Calculations on the zinc–hydrogen complex (Zn_Ga–H_i) in zinc-blende gallium(III) phosphide (charge -1, spin 1/2, about Cs symmetry, nucleus: P with 4 Ga at 2.36 to 2.38 Å, 2.38 Å from the atom with the most spin, mean of 2 alike) with HSE06 (remark: this charge is never the stable one; the isotropic part lacks core polarization) yield a smallest-magnitude principal value of the ³¹P hyperfine tensor of 58.0 MHz, an intermediate-magnitude principal value of the ³¹P hyperfine tensor of 59.7 MHz and a ³¹P principal hyperfine coupling constant (largest in magnitude) of 86.7 MHz.